Simulation summary

Nb2Ir2GaBi (I-42d) by PBEsol → hole eff. mass (directional harmonic avg.) 0.464 m_e, Hill shear modulus 65.47 GPa, modulus of elasticity (Hill average) 175.0 GPa, second-order elastic constant C11 255.3 GPa, second-order elastic constant C12 141.8 GPa
tetragonal CdZnTe2 (P-4m2, No. 115), uniaxial strain ∥ [110]: +3% by r²SCAN → hole eff. mass (directional harmonic avg.) 0.225 m_e, energy relative to the unstrained structure 2.900 meV atom⁻¹, uniaxial stress (tension positive) 1.027 GPa
triclinic C20H16Br2 (P-1, No. 2), +1.5% biaxial (001) strain at constant perpendicular cell length by r2SCAN+rVV10 (remark: doubtful) → hole eff. mass (directional harmonic avg.) 5.589 m_e
β-O (R-3m) by TM (remark: doubtful) → hole eff. mass (directional harmonic avg.) 4.654 m_e
triclinic C18H14O2Se2 (P-1, No. 2), +3% biaxial (001) strain at constant perpendicular cell length by AK13 → hole eff. mass (directional harmonic avg.) 2.881 m_e
CH8N4O4Se (P-1), on the lattice of CH8N4O4S by HSE06+D3(BJ) (remark: doubtful) → hole eff. mass (directional harmonic avg.) 4.862 m_e
tetragonal Li10SiP2Se12 (P4_2mc, No. 105), uniaxial [100] strain of +1%, laterally clamped by HSE06 (remark: doubtful) → hole eff. mass (directional harmonic avg.) 2.882 m_e
orthorhombic carbon monoxide (Pnma, No. 62) by rev-vdW-DF2 (remark: doubtful) → hole eff. mass (directional harmonic avg.) 4.990 m_e